Simulation summary

According to DFT-r2SCAN, C3 Yb2 [I-43d, No. 220] has an average interband ε₂ between 800 and 2500 nm of 28.

According to DFT-r2SCAN, Ga2 Nb5 Sb1 [I4/mcm, No. 140] has an average interband ε₂ between 800 and 2500 nm of 40.

According to r2SCAN+rVV10, In1 Sb2 Sn1 [R-3m, No. 166] has an average interband ε₂ between 800 and 2500 nm of 34.

According to r2SCAN+rVV10, Ba1 Bi1 In2 [Cmcm, No. 63] has an average interband ε₂ between 800 and 2500 nm of 20.

At the DFT-r2SCAN level, La2Ni4SbAs3 [P-4m2] shows an average interband ε₂ between 800 and 2500 nm of 29.

At the DFT-r2SCAN level, Ga1 Pd8 Pt2 [C2/m, No. 12] shows an average interband ε₂ between 800 and 2500 nm of 67.

At the DFT-r2SCAN level, SrAuZn2Si [I4mm] shows an average interband ε₂ between 800 and 2500 nm of 9.3.

According to DFT-r2SCAN, Au1 Ni2 Pd1 Sc4 [R-3m, No. 166] has an average interband ε₂ between 800 and 2500 nm of 11.